At the DFT-PBEsol level, antimony substituted for silicon at the coincidence interface joining the silicon-terminated (111) faces of NiSi2 and 3C-SiC (one solute atom per 1.13 nm², matched at 9:13 surface cells, rotated by 13.9°, SiC strained by 2.9% and 2.9%) (remark: not checked against measurements; an idealized interface, with no sites tried inside the SiC) shows a solute segregation energy to the energetically preferred site from a substitutional site in bulk NiSi2 (negative if bound) of -0.86 eV.
According to DFT-r2SCAN, Cu substituting for Ni at the (111)[1-10] Σ3 symmetric tilt grain boundary in fluorite-type NiSi2 (one solute atom per 0.88 nm²) (remark: not checked against measurements) has a solute segregation energy to the energetically preferred site from a substitutional site in bulk NiSi2 (negative if bound) of -0.77 eV.
At the RPBE level, Ti substitution for Si at the Si-terminated NiSi2(111) ∥ O-terminated α-quartz SiO2(0001) CSL interface (one solute atom per 0.88 nm², matched at 7:4 surface cells, rotated by 19.1°, SiO2 strained by 2.4% and 2.4%) (remark: not checked against measurements; an idealized interface, with no sites tried inside the SiO2; the partner has distorted) shows a solute segregation energy to the energetically preferred site from a substitutional site in bulk NiSi2 (negative if bound) of -0.55 eV.